Simulation summary

zinc-blende gallium arsenide, selenium replacing arsenic paired with an interstitial hydrogen atom, charge +1, spin 1/2, about C3v symmetry, nucleus: As with 4 Ga at 2.42 to 2.46 Å, 3.63 Å from the atom with the most spin, mean of 3 alike by PBEsol on HSE06 geometries (remark: this charge is never the stable one) → ⁷⁵As nuclear quadrupole coupling constant 11.5 MHz, local spin population from Voronoi analysis 0.010 electrons
Al7BN8 (Cm), interstitial Ta, an ordered alloy by DD-RSH-CAM (remark: a lower state may be missing; the guest may have taken a host atom's site; this method missed its lab check on levels) → luminescence band width at 300 K for capture of a hole by the defect with charge +2 0.62 eV